Calculations on FeCu4ZnAl2 (P4/mmm, tetragonal) with DFT-r2SCAN yield an ε2 at 0.5 eV excluding the intraband (Drude) term of 33, an ε2 at 0.75 eV excluding the intraband (Drude) term of 20, an ε2 at 1 eV excluding the intraband (Drude) term of 19, an ε2 at 1.25 eV excluding the intraband (Drude) term of 18, an ε2 at 1.5 eV excluding the intraband (Drude) term of 17 and an ε2 at 2 eV excluding the intraband (Drude) term of 13.
With DFT-r2SCAN, we obtain for Ce3Ta2N6 (I4/mmm, tetragonal) an average volume per atom of 14.6 A^3/atom.
With r2SCAN+U+rVV10, we obtain for CsHgCrBr6 (P312, trigonal) a nearest-neighbour Cr–Br distance of 2.52 Å, a nearest-neighbour Hg–Br distance of 2.80 Å and a nearest-neighbour Cs–Br distance of 3.56 Å.
With DFT-r2SCAN, we obtain for Sr2MgReO6 (C2/m, monoclinic) a magnetic moment per atom of 0.10 Bohr magnetons per atom.